{"formula": "tetragonal NiPtTa₄", "sg": "P4/mcc, No. 124", "case": "(1 0 1) face, 3.9 Å slab", "xc": "GGA-PBEsol", "near-Fermi-level density of states (DOS, window half-width ≈ 0.2 eV) [states/eV per atom]": 1.181}
{"formula": "C₆NbSc₃Ta₂", "case": "(010) thin film, approximately 14 Å in thickness, {11-20}-oriented with respect to the parent hexagonal axes", "xc": "r²SCAN", "near-Fermi-level density of states (DOS, window half-width ≈ 0.2 eV) [states/eV per atom]": 0.214}